Calculated properties

* Co0.67Ta0.18Si0.15 metallic glass: r2SCAN (remark: a learned potential made the glass; some cells are partly ordered) density 10.5 g/cm³
* a-Ge0.35Se0.65: r²SCAN+rVV10 (remark: a learned potential made the glass) density 4.230 g/cm³, Young's modulus 16.107 GPa, mean coordination 2.690, mean bond length 2.385 Å, formation energy -0.199 eV/atom
* a-Sn0.58Ga0.25Zn0.17O1.705: r²SCAN+rVV10 (remark: a learned potential made the glass) density 6.168 g/cm³, Young's modulus 122.459 GPa, mean coordination of the cations 5.372, mean bond length 2.024 Å, formation energy -1.777 eV/atom
* amorphous Sb44Te56: r²SCAN+rVV10 (remark: a learned potential made the glass) density 5.899 g/cm³, Young's modulus 21.234 GPa, mean coordination 2.640, mean bond length 2.898 Å, formation energy 0.015 eV/atom
* a-In0.76Ga0.18Zn0.06Ox: r²SCAN+rVV10 (remark: a learned potential made the glass) density 6.54 g/cm³
* a-Al0.74B0.12Ti0.09Ca0.05O1.52: r²SCAN+rVV10 (remark: a learned potential made the glass) density 3.075 g/cm³, Young's modulus 125.983 GPa, mean coordination of the cations 4.561, mean bond length 1.829 Å, formation energy -3.146 eV/atom
* a-Sn0.13Ge0.18Sb0.06Se0.63: r²SCAN+rVV10 (remark: a learned potential made the glass) density 4.74 g/cm³
* amorphous P15Si5Te50S30: r²SCAN+rVV10 (remark: a learned potential made the glass; the alloy has partly unmixed) density 4.23 g/cm³
* a-Al0.39Hf0.34Ti0.27O1.805: r²SCAN+rVV10 (remark: a learned potential made the glass) density 5.865 g/cm³, Young's modulus 140.736 GPa, mean coordination of the cations 5.530, mean bond length 1.967 Å, formation energy -3.415 eV/atom
* a-In0.59Zn0.34Ga0.07O1.33: r²SCAN+rVV10 (remark: a learned potential made the glass) density 6.421 g/cm³, Young's modulus 105.247 GPa, mean coordination of the cations 5.016, mean bond length 2.092 Å, formation energy -1.725 eV/atom
* Co0.5Fe0.21Zr0.17Nb0.12 metallic glass: r2SCAN (remark: a learned potential made the glass) density 8.15 g/cm³
* a-In0.19Ge0.29As0.1Te0.42: r²SCAN+rVV10 (remark: a learned potential made the glass) density 5.678 g/cm³, Young's modulus 33.157 GPa, mean coordination 3.243, mean bond length 2.745 Å, formation energy -0.067 eV/atom
* FeSiBP amorphous alloy (atomic ratio Fe:Si:B:P = 67:10:5:18): r2SCAN (remark: a learned potential made the glass) density 6.67 g/cm³
* a-Ge–Te–S (30 at.% Ge, 20 at.% Te and 50 at.% S): r²SCAN+rVV10 (remark: a learned potential made the glass) density 3.56 g/cm³
* W0.65Al0.19Ni0.16 metallic glass: r2SCAN (remark: a learned potential made the glass; some cells are partly ordered) density 14.8 g/cm³
* a-Ge0.39Se0.53S0.08: r²SCAN+rVV10 (remark: a learned potential made the glass) density 4.263 g/cm³, Young's modulus 21.788 GPa, mean coordination 2.747, mean bond length 2.386 Å, formation energy -0.192 eV/atom
* a-Si0.42Sr0.34Al0.24O1.54: a learned potential density 3.239 g/cm³, number density 68.138 atoms/nm³, mean coordination of the cations 5.024
* a-Ta0.6Nb0.33Zr0.07O2.465: r²SCAN+rVV10 (remark: a learned potential made the glass) density 6.17 g/cm³
* amorphous silicon boron oxynitride (B/(Si+B) = 0.36, N/(N+O) = 0.56): r²SCAN+rVV10 (remark: a learned potential made the glass) density 2.378 g/cm³, Young's modulus 117.459 GPa, mean coordination of the cations 3.583, mean bond length 1.618 Å, formation energy -1.693 eV/atom
* a-Ti0.82La0.18O1.91: r²SCAN+rVV10 (remark: a learned potential made the glass) density 4.545 g/cm³, Young's modulus 121.428 GPa, mean coordination of the cations 6.211, mean bond length 2.096 Å, formation energy -3.425 eV/atom
* amorphous Si79Ca15Al6 oxynitride with 23% N: r²SCAN+rVV10 (remark: a learned potential made the glass) density 2.571 g/cm³, Young's modulus 94.710 GPa, mean coordination of the cations 4.306, mean bond length 1.833 Å, formation energy -2.545 eV/atom
* amorphous Mo56Ni32Nb12: r2SCAN (remark: a learned potential made the glass) density 9.58 g/cm³
* a-Fe0.56Si0.2B0.24: r2SCAN (remark: a learned potential made the glass) density 6.42 g/cm³
* a-Si27.3Al4.8La2.4O65.5: a learned potential density 2.534 g/cm³, number density 66.952 atoms/nm³, mean coordination of the cations 4.193
* a-Si–N–O (40 at.% Si, 40 at.% N and 20 at.% O): r²SCAN+rVV10 (remark: a learned potential made the glass) density 2.85 g/cm³
* amorphous silicon aluminum oxynitride (Al/(Si+Al) = 0.21, N/(N+O) = 0.27): r²SCAN+rVV10 (remark: a learned potential made the glass) density 2.56 g/cm³
* amorphous In51Zn49 oxide: r²SCAN+rVV10 (remark: a learned potential made the glass) density 6.25 g/cm³
* a-Si0.7Y0.24Ta0.06O1.91: a learned potential density 3.225 g/cm³, number density 68.593 atoms/nm³, mean coordination of the cations 4.624
* a-Al0.54Y0.24Si0.17B0.05O1.585: r²SCAN+rVV10 (remark: a learned potential made the glass) density 3.54 g/cm³
* a-Al0.69Ge0.14Si0.09B0.08O1.615: r²SCAN+rVV10 (remark: a learned potential made the glass) density 3.26 g/cm³
* a-Al0.52Ti0.35Ta0.13O1.805: r²SCAN+rVV10 (remark: a learned potential made the glass) density 4.31 g/cm³
* Co0.62Fe0.19Si0.05B0.14 metallic glass: r2SCAN (remark: a learned potential made the glass) density 8.042 g/cm³, mean coordination 12.305, mean bond length 2.452 Å, formation energy -0.004 eV/atom